Task: estimate the PBE result for a neutral O vacancy defect (next to 3 Hf) in HfSnO4 [Pmn21] (supercell of 24 atoms).
Answer: mean outward relaxation of the nearest neighbours around the defect 0.017 angstrom and largest displacement magnitude among host-lattice atoms 0.073 angstrom

Task: estimate the PBEsol result for ordered Cs0.5Rb0.5H [P4/mmm].
Answer: highest Gamma-point phonon wavenumber of the calculated cell 569.4 cm-1 and mixing enthalpy with respect to Fm-3m CsH and Fm-3m RbH 11.35 meV/atom

Task: estimate the LDA result for a neutral O vacancy defect (3-fold site) in a sheet of palladium(II) selenite (supercell of 20 atoms) (remark: doubtful).
Answer: IP 5.96 eV

Task: estimate the rSCAN result for the tetragonal tin(II) fluoride(001) surface (slab thickness = 12.4 Å).
Answer: electron affinity 2.22 eV

Q: What does PBEsol give for the neutral O self-interstitial in tetragonal rutile vanadium(IV) oxide (oxygen-rich, 24 atoms/cell)?
A: The formation energy is 2.41 eV.

Q: What does PBE give for the 3C-carborundum(110) surface (d_slab = 6.2 Å, hydrogen termination)?
A: The IP is 5.17 eV.

Q: What does LDA give for the ordered Zr0.5Ti0.5C(110) surface [P4/mmm] (slab thickness = 4.5 Å)?
A: The work function φ is 3.72 eV.

Q: What does PET-OMat-S+D3(BJ) (machine-learned potential) give for neutral Zr on the Hf site in ordered Hf0.5Zr0.5O2 [I41/a] (supercell size: 24 atoms, reference: pure elements)?
A: The formation energy is 0.28 eV.

Task: estimate the PBE result for the ordered ScIn0.5Ga0.5O3(10-10) surface [P-3m1] (slab thickness = 11.7 Å).
Answer: theoretical band gap E_g 2.05 eV

Task: estimate the GFN1-xTB (tight binding) result for NbW2MoS8 [Pmm2].
Answer: near-Fermi-level density of states (DOS, window half-width ≈ 0.4 eV) 0.327 states/eV per atom

Q: What does PBE+D3(BJ) give for P incorporated on the Te sublattice in ordered WSe1.5Te0.5 [P3m1] (1 out of 4)?
A: The a is 3.317 angstrom, the cell length c is 12.90 angstrom, the average distance from the dopant site to its 3 nearest neighbors is 2.423 angstrom and the per-atom volume change ΔV/V_0 is -1.836 %.

Task: estimate the HSE06@PBE result for KInS2 [I-42d].
Answer: theoretical direct band gap 2.905 eV

Q: What does PBE+D3(BJ) give for a sheet of WMo2S6 [Cm] (1 layer)?
A: The energy of cleavage is 0.53 J/m^2.

Task: estimate the PBEsol+D3(BJ) result for ZnCdO2 [P4/mmm].
Answer: near-Fermi-level density of states (DOS, window half-width ≈ 0.4 eV) 0.139 states/eV per atom and mixing enthalpy with respect to Fm-3m CdO and Fm-3m ZnO 113.9 meV/atom

Task: estimate the PBE result for the W2MoSi6(001) surface [C222] (slab thickness = 6.6 Å).
Answer: work function φ 4.34 eV

Q: What does LDA give for a freestanding sheet of 1T-hafnium disulphide (2-layer stack)?
A: The energy of cleavage is 0.21 J/m^2.

Q: What does SCAN give for a neutral Mo vacancy defect in HfMoN2 [P-6m2] (supercell size: 32 atoms, reference: pure elements) (remark: doubtful: it includes the strain energy of another functional's geometry)?
A: The formation energy is -0.36 eV.

Task: estimate the LDA result for a sheet of AlOCl [Pmmn] (1 layer).
Answer: theoretical band gap E_g 5.67 eV

Q: What does PBE give for the NaBi(110) surface [P4/mmm] (slab thickness = 7.3 Å)?
A: The mean NN distance is 3.411 angstrom, the slab thickness d between the centres of the outermost atoms is 5.482 angstrom and the separation of the closest pair of atoms is 3.380 angstrom.

Task: estimate the PBEsol+D3 result for the antifluorite dilithium selenide(111) surface (slab thickness = 6.9 Å).
Answer: specific surface energy 0.58 J/m^2

Task: estimate the PBE result for the ordered Ge0.5Si0.5O2(001) surface [C2] (slab thickness = 12.7 Å).
Answer: electron affinity 5.28 eV

Task: estimate the PBE result for IrNiSi2 [Pmc21].
Answer: wavenumber of the lowest-lying optical phonon at the Brillouin zone centre (negative if imaginary) 114.4 cm-1

Q: What does PBEsol give for a neutral Zn vacancy defect (site 3 of 3) in Cd3Zn3S4Se2 [P3m1] (supercell of 36 atoms) (remark: doubtful: the moment doesn't fit the electron count, so bands are partly filled on this k-mesh)?
A: The net μ_spin per cell is 1.111 Bohr magnetons and the largest atomic spin magnetic moment is 0.189 Bohr magnetons.

Task: estimate the HSE06 result for As incorporated on the S sublattice in a sheet of tin(IV) sulfide (1 out of 24) (remark: doubtful).
Answer: electron affinity 6.24 eV